Compound & Symmetry & Case & Theory & Result \\
\hline
FeIr$_{4}$CuGa$_{2}$ & P4/mmm & 193Ir Mössbauer effect & r2SCAN meta-GGA & Ir quadrupole splitting 0.41 mm/s; principal component of the electric field gradient at the iridium site 2.59 ×10²¹ V/m²; (V$_{xx}$ − V$_{yy}$)/V$_{zz}$ at the Ir site 0.39 \\
Sr$_{3}$IrAu & C2/m & 197Au Mössbauer effect & r2SCAN meta-GGA & Au quadrupole splitting 1.66 mm/s; principal component of the electric field gradient at the gold site 14.1 ×10²¹ V/m²; (V$_{xx}$ − V$_{yy}$)/V$_{zz}$ at the Au site 0.81 \\
NiCuAuZn & Pmmm & 197Au Mössbauer effect & r2SCAN meta-GGA & Au quadrupole splitting 1.65 mm/s; principal component of the electric field gradient at the gold site 14.4 ×10²¹ V/m²; (V$_{xx}$ − V$_{yy}$)/V$_{zz}$ at the Au site 0.71 \\
ScIrF$_{6}$ & R-3 & 193Ir Mössbauer effect & r2SCAN meta-GGA & Ir quadrupole splitting 0.11 mm/s; principal component of the electric field gradient at the iridium site 0.72 ×10²¹ V/m²; (V$_{xx}$ − V$_{yy}$)/V$_{zz}$ at the Ir site 0.00 \\
Pd$_{2}$CuAu & R3m & 197Au Mössbauer effect & r2SCAN meta-GGA & Au quadrupole splitting 0.34 mm/s; principal component of the electric field gradient at the gold site 3.20 ×10²¹ V/m²; (V$_{xx}$ − V$_{yy}$)/V$_{zz}$ at the Au site 0.00 \\
Fe$_{2}$Pt$_{6}$Au & C2/m & 197Au Mössbauer effect & r2SCAN meta-GGA & Au quadrupole splitting -1.29 mm/s; principal component of the electric field gradient at the gold site -12.1 ×10²¹ V/m²; (V$_{xx}$ − V$_{yy}$)/V$_{zz}$ at the Au site 0.15 \\
La7Ir2Te2 & Imm2 & 193Ir Mössbauer spectrum & r2SCAN meta-GGA & Ir quadrupole splitting 4.03 mm/s; principal component of the electric field gradient at the iridium site 24.8 ×10²¹ V/m²; (V$_{xx}$ − V$_{yy}$)/V$_{zz}$ at the Ir site 0.57 \\
ThIr2Zn2 & P4/mmm & 193Ir Mössbauer spectrum & r2SCAN meta-GGA & Ir quadrupole splitting -4.25 mm/s; principal component of the electric field gradient at the iridium site -27.6 ×10²¹ V/m²; (V$_{xx}$ − V$_{yy}$)/V$_{zz}$ at the Ir site 0.00 \\